[DD-PBE0 on HSE06 geometries] diamond cubic Si (Fd-3m), Mo on Si's site, charge -1, spin 1/2, about D2d symmetry, nucleus: Si with 4 Si at 2.35 to 2.36 Å, 3.87 Å from the atom with the most spin, mean of 4 alike (remark: the isotropic part lacks core polarization): isotropic ²⁹Si hyperfine parameter A_iso = -37.5 MHz, anisotropic part b of the silicon-29 hyperfine interaction (where A∥ = a + 2b) = -2.11 MHz